formula; space group; case; theory; remark; electron affinity χ [eV]
InAl4Sb5; I-4; (100) surface, 14.8 Å film; DFT (PBEsol); -; 4.36
Cd₂OSe (110) surface; Cmc2₁; d_slab = 7.2 Å; DFT-LDA; doubtful: the cells may differ in a second way, such as a distortion that only some of them made, so their differences needn't come from the stated change; 4.73
BeSiTe₄Tl₂ (100) surface; I4̄2m; d_slab = 12.5 Å; r2SCAN meta-GGA; -; 4.81
GeS₃Sn₂; -; isolated sheet; r2SCAN meta-GGA; -; 3.18
CGeSi₂ (100) surface; Fmm2; d_slab = 7.0 Å; r2SCAN meta-GGA; -; 4.29
Ag₂CdSeSiTe₃ (010) surface; Cm; d_slab = 4.4 Å; r2SCAN meta-GGA; -; 3.50
AgCuS (100) surface; Pnma; d_slab = 15.9 Å; r2SCAN meta-GGA; -; 2.95
AuK₅P₂ (112̄0) surface; R3̄m; d_slab = 13.9 Å; mBEEF; -; 2.23
Fr2Na3Br5; C2/m; (100) surface, 13.2 Å film; DFT (PBEsol); -; 1.87
In8Te2Se3S3; Cm; sheet, 1 layer; rVV10; doubtful; 4.60
ordered Cd₀.₈Hg₀.₂Se₀.₄Te₀.₆ (010) surface; R3m; d_slab = 6.7 Å; r2SCAN meta-GGA; -; 3.88
ordered Hf₀.₅Ti₀.₅Se₂; C2/m; isolated sheet, 1 layer thick; HSE06+D3(BJ); -; 5.12